First-principles data

r2SCAN+rVV10 predicts that NaSr2SbTe (P4/nmm) has a ρ of 4.37 g/cm^3, a decomposition energy ΔEd (compound minus competing phases) of 39 meV atom⁻¹ and a cohesive energy of 3.46 eV atom⁻¹.
r2SCAN+rVV10 predicts that BaSnN2 (Cmce) has a ρ of 6.09 g/cm^3, a decomposition energy ΔEd (compound minus competing phases) of 111 meV atom⁻¹ and a cohesive energy of 4.28 eV atom⁻¹.
r²SCAN predicts that Ta41Sb6Se10 (C2) has a ρ of 12.86 g/cm^3, a decomposition energy ΔEd (compound minus competing phases) of 71 meV atom⁻¹, a cohesive energy of 6.72 eV atom⁻¹ and a density of states at the Fermi energy of 0.58 per eV per atom.
r2SCAN+rVV10 predicts that WReON3H2 (Pm) has a ρ of 9.71 g/cm^3, a decomposition energy ΔEd (compound minus competing phases) of -35 meV atom⁻¹ and a cohesive energy of 5.54 eV atom⁻¹.
r²SCAN predicts that La2Pt2O7 (Fd-3m) has a ρ of 8.85 g/cm^3 and a cohesive energy of 5.66 eV atom⁻¹.
PBEsol gives SrLa2BeN3 (P4/mmm) a ρ of 5.90 g/cm^3, a decomposition energy ΔEd (compound minus competing phases) of 98 meV atom⁻¹ and a density of states at the Fermi energy of 0.30 per eV per atom.
r²SCAN predicts that LaYCo (Immm) has a ρ of 5.84 g/cm^3, a decomposition energy ΔEd (compound minus competing phases) of 71 meV atom⁻¹, a cohesive energy of 4.27 eV atom⁻¹ and a density of states at the Fermi energy of 0.70 per eV per atom.
r2SCANh gives PdIn14Ge6S28 (P-1) a ρ of 4.51 g/cm^3 and a decomposition energy ΔEd (compound minus competing phases) of 112 meV atom⁻¹.
HSE06 gives Ca7La16Sn8GeO48 (R3) a ρ of 6.21 g/cm^3 and a decomposition energy ΔEd (compound minus competing phases) of 67 meV atom⁻¹.
r2SCAN+rVV10 predicts that Nb5V7O30 (Pm) has a ρ of 4.02 g/cm^3, a decomposition energy ΔEd (compound minus competing phases) of 53 meV atom⁻¹ and a cohesive energy of 6.31 eV atom⁻¹.
r²SCAN gives ReTcC (P6_3mc) a ρ of 14.39 g/cm^3, a decomposition energy ΔEd (compound minus competing phases) of -6 meV atom⁻¹, a cohesive energy of 7.23 eV atom⁻¹ and a density of states at the Fermi energy of 0.28 per eV per atom.
r²SCAN gives Ba6La2Al3IrO15 (Cmc21) a ρ of 6.32 g/cm^3, a decomposition energy ΔEd (compound minus competing phases) of -4 meV atom⁻¹ and a cohesive energy of 6.02 eV atom⁻¹.